Cd-doped 3C-SiC (F-43m) with 6.25% of the Si sites substituted (3.0×10²¹ cm⁻³), periodically repeated neutral impurity with -43m point symmetry, at the pure host's r2SCAN lattice constants
functional: r2SCAN
remark: not checked against measurements
mean NN distance d$_{NN}$ of Cd: 2.154 Å
distance of Cd from the ideal lattice position: 0.00 Å
magnetic moment per dopant atom: 2 μB
mean undoped-host bond length at the substitution site: 1.887 Å